formula  case  method  result
TS2 for cleavage of the Sn–O bond of the SnO₂ model cluster Sn(OH)F₂-OSn(OH)₃ by HF in water  3 further explicit waters, etchant at 1 mol/L, a path on which the metal first binds the new group; at this point: Sn-O breaks  ωB97M-V/SMD//B3LYP-D4  Wiberg bond index of the Sn–O bond to the leaving group 0.04; central Sn atomic charge (IAO) 2.09 e; leaving O atom charge (IAO) -0.89 e
the intermediate in the aqueous cleavage of the Sn-O bond of Sn(CH3)2(OH)-OSn(OH)2CH3 (a cluster model of a tin-oxo resist) by H2O2 (keeping its O-O bond)  3 further explicit waters, etchant at 1 mol/L, a path on which the metal first binds the new group; at this point: with the bond whole and a new group other than water on the metal  ωB97M-V/SMD//B3LYP-D4  Wiberg bond index of the Sn–O bond to the leaving group 0.50; central Sn atomic charge (IAO) 1.72 e; leaving O atom charge (IAO) -0.87 e
fourth transition state for breaking the Sn-O bond of Sn(OH)₃-OSn(OH)₃ by H₃PO₄ in water, with Sn(OH)₃-OSn(OH)₃ as a cluster model of SnO₂  no further explicit waters, etchant at 1 mol/L, a path on which the metal first binds the new group; at this point: Sn-O breaks  ωB97M-V/SMD//B3LYP-D4  Wiberg bond index of the Sn–O bond to the leaving group 0.04; central Sn atomic charge (IAO) 2.04 e; leaving O atom charge (IAO) -0.88 e
first transition state in the aqueous cleavage of the Sn-O bond of SnF3-OSi(OH)3 (a cluster model of a silicate of Sn) by H3PO4  3 further explicit waters, etchant at 1 mol/L, a path on which the metal first binds the new group; at this point: Sn-O forms  ωB97M-V/SMD//B3LYP-D4  Wiberg bond index of the Sn–O bond to the leaving group 0.58; central Sn atomic charge (IAO) 2.08 e; leaving O atom charge (IAO) -1.03 e; forming-bond Sn–O Wiberg index 0.13
the first transition state in the aqueous cleavage of the Sn-O bond of Sn(OH)3-OSn(OH)2CH3 (a cluster model of a tin-oxo resist) by HCl  3 further explicit waters, etchant at 1 mol/L, its parts already together, a path on which the metal first binds the new group; at this point: Sn-Cl forms  ωB97M-V/SMD//B3LYP-D4  Wiberg bond index of the Sn–O bond to the leaving group 0.37; forming-bond Sn–Cl Wiberg index 0.14